First-principles data

In3Ga2AlN3As3 (Cm, No. 8)
functional: DFT-HSE06
remark: doubtful: it includes the strain energy of another functional's geometry
energy relative to the composition-weighted average of Ga5AlN3As3 and In5AlN3As3 in their P31m forms: -90.48 meV/atom